Calculations on INaNiO$_{6}$(2-1-12) surface [P312, trigonal] (non-spin-polarized) with r2SCAN+U yield a surface energy σ of 0.74 J/m^2.